Computed values

| Crystal | System | Theory | Remark | Core-level B 1s binding energy (from the vacuum level of the adsorbate-free surface, calibrated to one measured line) [eV] |
|---|---|---|---|---|
| Si0.5Ge0.5(100) with every Si–Ge dimer saturated by OH (on Si) and H (on Ge), adjacent dimers in a row oppositely oriented | B atom (bonded to 3 F, and to O of the surface) of intact adsorbed BF3, coverage = 0.82/nm2 | HSE06 ΔSCF on r2SCAN+rVV10 geometries | its lab check passed, but had no case like this; one random arrangement of the alloy | 199.07 |
| bare α-Al2O3(0001) | B atom (bonded to 3 C, and to O of the surface) of intact adsorbed BMe3, coverage 0.73 per nm² | HSE06 ΔSCF on r2SCAN+rVV10 geometries | its lab check passed, but had no case like this | 194.98 |